Al2InAs3 [Cc, monoclinic] | r2SCAN+rVV10 | theoretical least direct gap slope with log volume -7.22 eV | hydrostatic bulk modulus 71.4 GPa
La3SbO3 [C2/m, monoclinic] | DFT-r2SCAN | electron density of states mass 2.2 m_e | effective density of conduction states at 300 K 8.4e+19 per cm³ | distance to the next conduction band 0.02 eV | hole mass 0.41 m_e | hole density of states mass 1.7 m_e | effective density of valence states at 300 K 5.4e+19 per cm³
SnGa2FeO6 [P1, triclinic] | r2SCAN+U | mean spins with what they induce (Fe) 4 μB
iron orthogermanate (Fe2GeO4) [I41/a, tetragonal] | r2SCAN+U | distance to the next valence band of its spin 0.06 eV
Mo2MnO8 [P-1, triclinic] | r2SCAN+U+rVV10 | hole mass (at 21° from the normal to the ac plane) 2.6 m_e | hole mass (at 4° from [111]) 3.4 m_e | hole mass (at 23° from [10−1]) 46 m_e
Ga3MgCa3 [Cmcm, orthorhombic] | DFT-r2SCAN | resistivity times mean free path along worst axis 32.6 ×10⁻¹⁶ Ω m²
Ba2PbNpO6 [C2/m], 237Np Mössbauer spectrum | DFT-r2SCAN | isomer shift against NpAl2 (Np) -60 mm/s
Sb3Se4 [C2/m, monoclinic] | r2SCAN+rVV10 | mean interband ε2 from 800 to 2500 nm 18
MoCr2B4 [Immm] | DFT-r2SCAN | field gradient Vzz (Mo) 6.14 ×10²¹ V/m² | field gradient's asymmetry (Mo) 0.35 | quadrupole coupling size (Mo) 3.27 MHz | highest NQR line (Mo) 0.958 MHz | field gradient Vzz (Cr) 2.03 ×10²¹ V/m² | field gradient's asymmetry (Cr) 0.10
Cs4Zn2PbSn [Amm2] | DFT-r2SCAN | mean Bader charge (Cs) 0.67 e | mean Bader charge (Zn) -0.25 e | mean Bader charge (Pb) -1.10 e | mean Bader charge (Sn) -1.07 e
Ga3Ni12Hf [P4/mmm, tetragonal] | DFT-r2SCAN | field gradient Vzz (Hf) 2.06 ×10²¹ V/m² | field gradient's asymmetry (Hf) 0.00 | quadrupole coupling size (Hf) 168 MHz | highest NQR line (Hf) 36.0 MHz
Ir2Zr3Si3 [Cmcm, orthorhombic] | DFT-r2SCAN | formation energy -1.10 eV/atom
PtBa2Ge [R3m, rhombohedral] | r2SCAN+rVV10 | colour CIELAB (L*) 73 | colour CIELAB (a*) 8 | colour CIELAB (b*) 13 | colour CIELAB (C*) 15
Ga2Pt2PdY [P-3m1, trigonal] | DFT-r2SCAN | states at the Fermi level 0.37 per eV per atom
ordered MnSb0.5As0.5 [P-6m2, hexagonal] | DFT-r2SCAN | mean Bader basin volume (Mn) 12.7 Å³ | mean Bader basin volume (Sb) 28.2 Å³ | mean Bader basin volume (As) 24.9 Å³
SnCaSr [F-43m, cubic] | DFT-r2SCAN | nearest neighbours (Ca–Sn) 3.37 Å | nearest neighbours (Sr–Sn) 3.37 Å